DFT results

hexagonal La2O3 (P-3m1, #164), vacant La site, charge state 0, total spin 1/2, approximate point group C1; r2SCAN on HSE06 geometries (remark: a lower, rearranged state exists; the state is in doubt); net spin on all the La atoms 0.00 electrons; net spin on all the O atoms 1.00 electrons